Simulation summary

Formula	Symmetry	Case	Functional	Formation energy [eV/atom]
CsRbCu2TiSnO6	P21/m	-	r²SCAN+rVV10	-1.8
RbAu	Pm-3m	-	r²SCAN	-0.3
Ac3O4	P-3m1	-	GGA-PBEsol	-3.2
SnSb6	R-3m	-	r²SCAN+rVV10	0.0
Sc3RuBr4	I41/a	-	r²SCAN+rVV10	-1.3
Be3Al4O9	P1	-	HSE	-3.0
HfWSi	Pnma	-	r²SCAN	-0.7
ZnZr4N5	P2/m	-	r²SCAN	-1.6
Sr6PdTi5V12O48	P-1	-	r²SCAN	-2.9
CaThGeTe	P4/mmm	-	r²SCAN+rVV10	-1.2
Ti32Ge16O	P-6m2	spin-paired calculation	r²SCAN	-0.6
W3SeF16	P1	-	r²SCAN+rVV10	-2.7